Formula, Space group, System, Functional, Remark, Result
non-crystalline Al3O3N, -, "reaction Al-N + NH3 → Al-NH2 + H-N of one molecule with one Al-N bond, at one 2.04 Å bond picked for a low transition state, with the attacked Al bonded to 1 O and 3 N, and the leaving N to 4 Al at angles of 107°, 110° and 112° to the bond, at the transition state", r2SCAN+rVV10, a learned potential made the glass; other bonds change too, Bader charge on the attacked Al atom 2.43 e; net Bader charge on the departing N -2.21 e; Bader charge of the nitrogen from the molecule -1.56 e; Bader effective charge of the H atom that undergoes transfer 0.46 e
scission of the Si-N bond of SiF3-N(SiH3)2 (a Si3N4 model cluster) by HF2⁻ in aqueous solution, -, "6 additional explicit waters, etchant concentration 1 mol/L, associative mechanism, alternative to the lowest-energy path located", PBE0-D3(BJ)/SMD//B3LYP-D4, "this method missed its lab check; rough, as a constrained structure stands in for a saddle; ωB97M-V's Si-N barriers are far below those from measured etch rates", Gibbs free energy barrier at 25 °C (largest rise from the reactants or any preceding minimum) 40.5 kJ/mol
amorphous Al2O3 capacitor with TaN(001) electrodes, -, model's only Ta atom bonded to five N and one Al in the electrode in a stack, PBEsol on r2SCAN geometries, "atoms' shifts narrowly missed their lab check; one small model of the interface; the stack has a lower, rebuilt form", initial-state ΔEB(Ta 4f) relative to the mean EB inside the electrode -0.29 eV
monoclinic P21/c HfO2 (001) film sandwiched between short-circuited Ru(0001) electrodes, -, "8 cation planes thick, clamped to the polar phase's lattice, twofold axis a along the polar phase's long axis, hcp Ru strained to fit the film, abrupt single-domain model", r2SCAN+rVV10, not checked against measurements; the electrode is strained by up to 6.4%, "out-of-plane zero-field polarization of the structure at the film center, relative to cubic fluorite 0.0 μC cm⁻²; electric displacement at the centre of the film 0.0 μC cm⁻²; mid-film ε⊥ (vs. bulk clamped to the film's in-plane lattice) 0.4 %"
Ag(111) (clean surface), -, "Cl atom (bonded to 3 Ag of the surface) of the adsorbed product of the step MoO2Cl2 → MoO2Cl* + Cl*, coverage 0.87 × 10¹⁴ cm⁻²", RPBE ΔSCF on r2SCAN+rVV10 geometries, not checked against measurements; the product may have lower forms, Cl 2p3/2 binding energy shift relative to Cl bonded to Mo in gas-phase MoO2Cl2 (work function of the adsorbate-free surface added) -4.50 eV
intermediate in the aqueous cleavage of the Si-N bond of SiF3-N(SiH3)2 (a cluster model of silicon nitride) by acid hydrolysis with H3O⁺, -, "no further explicit waters, etchant at 1 mol/L, associative path; at this point: adduct", B3LYP-D4/C-PCM, -, r(Si–N_leaving) 1.890 Å; length of the new Si-O bond 1.866 Å; entering group–reaction centre–leaving group bond angle 176 degrees
Ag solute at the fcc Rh Σ7 (321)[-111] STGB, -, "substitutional at Rh site, 3.7 solute atoms/nm²", r2SCAN + Landauer transport, this method missed its lab check on pure metals' clean boundaries; the solute changed the boundary's structure; may not be converged, excess specific resistance relative to the clean boundary -0.010 fΩ m²; RA product 0.493 fΩ m²; mean electron reflectivity 53.2 %; areal Landauer conductance 1.080 ×10¹⁵ S/m²
reaction AlH(CH3)2* → AlH(CH3)* + CH3* on Al/Ni-terminated NiAl(110) precovered with 3.0 (EtCp) per nm², -, supercell area of 1.64 nm², r2SCAN+rVV10//rev-vdW-DF2, the same calculation in rev-vdW-DF2 missed its lab check on clean surfaces' barriers; the saddle has no imaginary mode on a rigid slab, activation energy (Ea) relative to the adsorbed reactant state 0.48 eV
SiC, F-43m, "tensile loading in the [210] direction, uniaxial stress state", r2SCAN meta-GGA, -, true stress at 30% elongation 61.1 GPa; true stress at 32.5% elongation 60.6 GPa; true stress at 35% elongation 59.4 GPa
a-InGaO (In:Ga = 2:1), -, "In atom (bonded to 6 O; 3.61 Å from the defect) at an O vacancy holding one H (charge +1; as H on metal; the missing O was bonded to 4 In; nearest metals In at 2.0 Å, In at 2.3 Å, In at 2.4 Å, In at 2.5 Å and In at 3.3 Å)", r2SCAN meta-GGA, "such values missed their lab check, which had only other elements; a learned potential made the glass; includes a lasting rearrangement of the glass", ¹¹⁵In nuclear quadrupole coupling constant (C_Q) -157 MHz; ηQ 0.75
"(110) surface of molybdenum, initially bare, with 1.2 fluorine atoms added per square nanometer", -, "recoil ejection of MoF from the surface, kick along the outward normal to the group MoF as a whole with ligands that it shared with its neighbours, which has 10 Mo-Mo and 2 F-Mo bonds to the surface and whose Mo lies 1.48 Å below the highest atom, 0.84 nm² cell at 0 K", r2SCAN molecular dynamics, not checked against measurements, estimated outward kinetic energy Ek retained by MoF after ejection by a recoil of 9.008 eV 0.18 eV; estimated outward kinetic energy Ek retained by MoF after ejection by a recoil of 12.39 eV 3.67 eV
reaction of Co(CH2CHCH2)(CO)3 with SiHCl3 to form Co(SiCl3)(CO)3 and CH3CHCH2 in the gas phase, -, -, CCSD(T)//ωB97X-D3(BJ), not checked against measurements; a large T1 diagnostic; an atom bridges the metal and another atom in the product, H(products) − H(reactants) at 298 K 35.9 kJ/mol
an extra Ni atom in hydrogenated amorphous silicon carbonitride (SiCN:H) with 21% H, -, mean over cells' lowest sites, r2SCAN+rVV10 on r2SCAN geometries, not checked against measurements; the glass is a bond-switching model; the guest binds to a flaw of the glass in some cells; charge or spin leaves the guest in some cells; inside a band, trap level Et − Ev (2+/3+) -0.29 eV
NiSi, Pnma, "F randomly substituted for Si, 6% of Si sites, equivalent to 3.1 per 100 total lattice sites, no thermal vibrations, isotropic average", PBEsol + Kubo-Greenwood, "a cell changed shape, which a film might not allow", residual (zero-temperature) resistivity 83.3 μΩ·cm; specific residual resistivity of the defects ρ0/c 27 μΩ cm per % of sites
Si on Hf's site near the interface of monoclinic HfO2(001) on amorphous SiO2, -, "interface 1 + 5.8 Å into m-HfO2, 7 oxygen neighbours", r2SCAN meta-GGA, one site in one model; its depth differs with its charge; the same calculation in HSE06 missed its lab check, U_eff (q = 0) 3.91 eV
amorphous phase of In-Ga-Zn-O with 4:1:1 cation stoichiometry, -, "O atom (bonded to 3 In; 2.64 Å from the defect) at interstitial H (charge +1; as a hydroxyl; nearest metals In at 2.4 Å, In at 2.6 Å, In at 2.7 Å, Ga at 2.8 Å and Ga at 2.8 Å)", r2SCAN meta-GGA, such values missed their lab check; a learned potential made the glass; includes a lasting rearrangement of the glass, ¹⁷O C_Q 5.01 MHz; ηQ 0.64
F_O in a-InGaZnO4, -, "O site, originally CN = 3 with r(O–In) = 2.05, 2.06, 2.12 Å", HISS, a learned potential made the glass; not checked against measurements; one site in one model, "Fermi level, counted upwards from the conduction band minimum, at which the ion takes two electrons and parts into a neutral O vacancy and a distant ion (charge +1) 0.23 eV"
amorphous In-Zn oxide (In:Zn = 1:3), -, "O atom (of a hydroxyl; neighbours Zn at 1.91 Å (which has 4 O), In at 2.16 Å (5 O), In at 2.17 Å (6 O); H at 1.073 Å; 1.07 Å from the defect) at interstitial H (charge +1; as a hydroxyl; nearest metals Zn at 2.4 Å, Zn at 2.5 Å, In at 2.6 Å, In at 2.7 Å and In at 2.7 Å), 1 eV broadening, energy scale calibrated to ZnO's measured peak", r2SCAN with half a core hole, not checked against measurements; a learned potential made the glass, O K-edge absorption intensity at the top of peak 1 of 2 (as a cross section) 0.77 Mb; O K-edge absorption cross section at the 2nd of 2 peaks 1.51 Mb
bixbyite In2O3, -, "complex of substitutional F on the O site and a vacant In site (FO–VIn), In site with O coordination number 6 and average bond distance 2.19 Å, supercell moment 1 μB for charge -1, 0 μB for charge -2", DD-r2SCAN, one charge is never the lowest (negative U); such values missed their lab check, "Franck–Condon shift dFC in charge state -1, from the geometry of charge state -2 1.15 eV; Huang–Rhys factor S for relaxation in charge state -1 from the geometry of charge state -2 38; effective vibrational energy ħΩ of the charge -1 state along the -1/-2 configuration coordinate 26 meV; Franck–Condon shift dFC in charge state -2, from the geometry of charge state -1 1.27 eV; Huang–Rhys factor S for relaxation in charge state -2 from the geometry of charge state -1 38; effective vibrational energy ħΩ of the charge -2 state along the -1/-2 configuration coordinate 30 meV"
monoclinic ZrO2, P21/c, "Si on Zr's site next to Y on Zr's site, charge 0, spin 1/2, about C1 symmetry", r2SCAN on HSE06 geometries, "a lower, rearranged state exists", sum of O atomic spin populations 1.03 electrons; sum of Si atomic spin populations 0.00 electrons; sum of Y atomic spin populations 0.00 electrons; sum of Zr atomic spin populations -0.03 electrons
"Si(100)-(2×1), with one F on each dimer atom", -, "O atom (in O2Ru; bonded to Ru, and to Si of the surface) of reacted RuO4 (split into O2Ru (on Si) and 2 × O (on Si)), coverage 0.85 per nm²", r2SCAN ΔSCF on r2SCAN+rVV10 geometries, not checked against measurements; other products may be lower, initial-state contribution to the O 1s core-level shift relative to O bonded to Ru in gas-phase RuO4 0.32 eV
amorphous phase of In-Ga-Zn-O with 2:1:1 cation stoichiometry, -, "O atom (neighbours Ga at 1.85 Å (which has 3 O), Zn at 1.93 Å (5 O), In at 2.07 Å (5 O); 2.33 Å from the defect) at an O vacancy (charge 0; the missing O was bonded to 1 In and 2 Ga; nearest metals Ga at 1.1 Å, Ga at 1.7 Å, In at 2.6 Å, In at 3.0 Å and Zn at 3.3 Å), 1 eV smearing, energy calibration from the experimental ZnO peak position", r2SCAN with a full core hole, such values missed their lab check; a learned potential made the glass, position of the 5th of 5 absorption peaks at the O K edge 545.3 eV
zinc-blende GaAs, F-43m, "Mn on Ga's site, charge -1, spin 5/2, about Td symmetry, nucleus: Ga with 4 As at 2.44 to 2.46 Å, 8.03 Å from the atom with the most spin, mean of 12 alike", r2SCAN on HSE06 geometries, -, ∫(ρ↑ − ρ↓) dV over the atom's Voronoi cell 0.002 electrons
"C replacing Si at the coincidence heterointerface of the tetragonal polymorph of WSi2, (110) face, and the Ta-terminated (0001) face of WC-prototype TaN", -, "solute occupying an Si site 0.3 Å from the interface plane, one per 0.71 nm², surface cells matched 4:9, rotated by 0.2°, TaN strained 3.1% and 2.3%", r2SCAN meta-GGA, "not checked against measurements; an idealized interface, with no sites tried inside the TaN; the solute relaxes over 1 Å off that site", "solute binding energy relative to a substitutional site in bulk WSi2, negative if bound -2.11 eV"
"layered hexagonal GaN alloyed with Li and Si (2.08% and 4.17% of the cation sublattice, respectively), flat layers imposed", -, "cell and ions relaxed to zero stress, single Ga45Si2LiN48 SQS cell", HSE06 on r2SCAN+rVV10 geometries, this method missed its lab check, theoretical band-gap energy (counting any defect levels) 2.71 eV
Cu(111) (clean surface), -, "N atom (bonded to 3 C, and to Cu of the surface) of intact adsorbed (3-dimethylaminopropyl)dimethylindium, coverage 1.14 × 10¹⁴ cm⁻²", PBEsol ΔSCF on r2SCAN+rVV10 geometries, "not checked against measurements; partly dissociated, with a bond stretched by over 18%; at best metastable, as a reacted form is lower", "core-level N 1s binding-energy shift (relative to N bonded to 3 C and In in gaseous InMe2(dmp), after adding the adsorbate-free surface's work function) -1.07 eV"
bare (001) surface of monoclinic HfO2, -, "Si atom (bonded to H and 3 C, and to Hf of the surface) of intact adsorbed SiHMe3, coverage 0.95 × 10¹⁴ cm⁻²", r2SCAN ΔSCF on r2SCAN+rVV10 geometries, "not checked against measurements; the surface is metastable, as it has a lower form; at best metastable, as a reacted form is lower", core-level Si 2p3/2 binding-energy shift (relative to Si bonded to H and 3 C in gaseous SiHMe3) 0.40 eV; initial-state part of the Si 2p3/2 shift (relative to Si bonded to H and 3 C in gaseous SiHMe3) 1.61 eV; final-state (screening) part of the Si 2p3/2 shift (relative to Si bonded to H and 3 C in gaseous SiHMe3) -1.21 eV
Al3Sc, Pm-3m, "randomly placed Pd atoms on Al sites, 2.9 per 100 lattice sites, or 4% of the Al sites", GGA-PBEsol, -, DOS at EF 0.33 states/(eV atom)
amorphous In-Ga oxide (In:Ga = 1:5), -, "O atom (neighbours Ga at 1.78 Å (which has 4 O), Ga at 1.79 Å (4 O); 3.26 Å from the defect) at an O vacancy (charge 0; the missing O was bonded to 1 In and 2 Ga; nearest metals Ga at 1.4 Å, In at 2.0 Å, Ga at 2.7 Å, Ga at 2.9 Å and Ga at 3.3 Å), 1 eV broadening, energy scale calibrated to ZnO's measured peak", r2SCAN with half a core hole, not checked against measurements; a learned potential made the glass, O K-edge absorption intensity at the top of peak 1 of 2 (as a cross section) 1.02 Mb; O K-edge absorption cross section at the 2nd of 2 peaks 0.50 Mb
gaseous Ru(dmpd), -, "name: (2,4-dimethylpentadienyl)ruthenium", binary-encounter-Bethe (BEB) theory on G0W0 levels//ωB97X-D3(BJ), not checked against measurements, "electron-impact ionization rate constant (Maxwellian EEDF, Te = 2 eV) 2.8e-15 m³/s; electron-impact ionization rate constant (Maxwellian EEDF, Te = 3 eV) 1.3e-14 m³/s; electron-impact ionization rate constant (Maxwellian EEDF, Te = 5 eV) 5.9e-14 m³/s; electron-impact ionization rate constant (Maxwellian EEDF, Te = 10 eV) 2.4e-13 m³/s"
C, Fd-3m, "B interstitial at the Lomer dislocation, Burgers vector 1/2⟨110⟩, line along ⟨110⟩, glide plane (001), core structure: 5/7 ring, one defect per 10.1 Å of line", HSE06 on r2SCAN geometries, the same calculation in r2SCAN missed its lab check in Si; the crystal between the cell's cores is strongly sheared, "defect–dislocation interaction energy, attraction counted as positive, Fermi energy 0.03 eV above the valence band edge 6.22 eV; defect–dislocation interaction energy, attraction counted as positive, Fermi energy 4.49 eV above the valence band edge 8.42 eV"
gaseous In(hmds), -, name: (bis(trimethylsilyl)amido)indium, G0W0@ωB97X-D3(BJ)//ωB97X-D3(BJ), -, "IE of occupied level 1, numbered from the top with degenerate levels merged 8.3 eV"